Calculated properties

At the PBEsol level, ScIn2AlN4 (space group P2/m) shows an electron band mass of 0.17 m_e.
At the LDA level, Li<sub>3</sub>PSe<sub>3</sub>Te (space group Cm, no. 8) shows an electron band mass of 0.80 m_e.
According to PBEsol, O<sub>8</sub>PbSr<sub>6</sub> (space group Fm-3m, no. 225) has an electron band mass of 0.39 m_e.
At the r2SCAN+SOC level, Cs2KAt3 (space group P-3m1) shows an electron band mass of 0.29 m_e.
At the r²SCAN level, CsKH2 (space group R3m) shows an electron band mass of 0.47 m_e.
At the mTASK level, K<sub>6</sub>S<sub>2</sub>Se (space group I4/mmm, no. 139) (remark: doubtful) shows an electron band mass of 0.98 m_e.
According to HSE06, Cs<sub>2</sub>F<sub>5</sub>Ga (space group P4/mmm, no. 123) has an electron band mass of 0.56 m_e.
At the TASK level, CdMgO<sub>6</sub>Zn<sub>4</sub> (space group P3m1, no. 156) shows an electron band mass of 0.35 m_e.
At the PBEsol level, Sc3In2GaN6 (space group Amm2) shows an electron band mass of 0.33 m_e.
At the SCAN level, Al<sub>2</sub>B<sub>2</sub>P<sub>3</sub>Sb (space group R3m, no. 160) shows an electron band mass of 0.36 m_e.
At the PBEsol level, AgZn2GaS4 (space group I-42m) shows an electron band mass of 0.15 m_e.
According to LAK, ordered In<sub>0.8</sub>Al<sub>0.2</sub>Sb (space group I-4m2, no. 119) has an electron band mass of 0.04 m_e.